First-principles data

Q: What does harmonic transition-state theory on optB88-vdW//rev-vdW-DF2 give for the reaction hfac* → CHC(CF3)O* + CF3CO* on Rh(211) (hfac: hexafluoroacetylacetonate) (remark: the same calculation in rev-vdW-DF2 missed its lab check on barriers)?
A: The log10 of the forward rate constant in s⁻¹ (200 °C) is 5.5, the log10 of the forward rate constant in s⁻¹ (300 °C) is 7.0, the log10 of the forward rate constant in s⁻¹ (400 °C) is 8.0 and the log10 of the backward rate constant in s⁻¹ (300 °C, per site at unit coverages) is 6.2.

Task: estimate the r²SCAN+rVV10 result for a Pca2_1 ZrO₂ (100) slab in vacuum (6 cation layers) (polar c axis, 2 O replaced with F (2 F per O) on each face of a 26 Å² surface cell) (remark: not checked against measurements; the k-mesh can miss a band edge).
Answer: electron affinity (from the bulk band edge, mean of both faces) 4.99 eV

Task: estimate the harmonic transition-state theory on RPBE//rev-vdW-DF2 result for the formation of Mo(CH₃NCH₂)(N(CH₃)₂)3* and H* from Mo(N(CH₃)₂)4* on the (110) surface of Mo with Si preadsorbed at an areal density of 14.3 nm⁻² (periodic surface cell of 1.75 square nanometres).
Answer: log10 of the reaction probability per collision from the gas (300 °C) -11.4

Q: What does r²SCAN with HSE06 band edges give for Y on Si's site in diamond cubic Si [Fd-3m] (remark: not converged with the cell's size; a charge may not be stable; this method missed its lab check on levels)?
A: The zero phonon line (hole capture at charge -1) is 0.66 eV.

Q: What does r²SCAN give for Ge on Ga's site next to Li on Ga's site in wurtzite GaN [P63mc] (charge -1, Cs symmetry, local vibrational mode: the 7th highest of 8, in a phonon gap) (remark: its lab check passed, but had no case like this)?
A: The harmonic wavenumber is 421 cm-1, the harmonic wavenumber (⁶Li in place of ⁷Li at the defect's Li) is 431 cm-1 and the harmonic wavenumber (¹⁵N in place of ¹⁴N at an N 2.08 Å from the defect's Li) is 417 cm-1.

Task: estimate the r²SCAN result for TiN (titanium(III) nitride) [#225] (stretched along [111] with all other stress components relaxed to a constant 4 GPa hydrostatic pressure, stress and strain in excess of their hydrostatic values) (remark: past the first instability in r2SCAN).
Answer: transverse strain (perpendicular to the load and to [1-10], at 32.5% tensile strain) -4.1 %, transverse strain (perpendicular to the load and to [1-10], at 35% tensile strain) -4.2 %, transverse strain (perpendicular to the load and to [1-10], at 37.5% tensile strain) -4.3 %, transverse strain (perpendicular to the load and to [1-10], at 40% tensile strain) -4.4 %, transverse strain (perpendicular to the load and to [1-10], at 42.5% tensile strain) -4.6 % and transverse strain (perpendicular to the load and to [1-10], at 45% tensile strain) -4.8 %

Q: What does r²SCAN+rVV10//rev-vdW-DF2 give for the reaction Co(iPr-amd)* → Co* + iPr-amd* on Co/Si-terminated CoSi(100) (iPr-amd: N,N'-diisopropylacetamidinate) (remark: this method puts whole depositions too far uphill; the energy of spin polarization is rev-vdW-DF2's; the slab's lower magnetic state isn't used)?
A: The reaction energy (each species adsorbed separately) is 0.56 eV.

Q: What does r²SCAN+rVV10 give for the reaction Si-N + NH3 → Si-NH2 + H-N of one molecule with one Si-N bond in amorphous SiBCN with 8% H (modelled as Si28B24N54C8H10) (at one 1.75 Å bond picked as typical, with the attacked Si bonded to 4 N, and the leaving N to 3 Si at angles of 99° and 125° to the bond, at the transition state) (remark: the glass is a bond-switching model; the attacked bond doesn't fully break)?
A: The Bader charge of the attacked Si is 3.11 e, the Bader charge of the leaving N is -2.09 e, the Bader charge of the molecule's N is -1.49 e and the Bader charge of the transferred H is 0.40 e.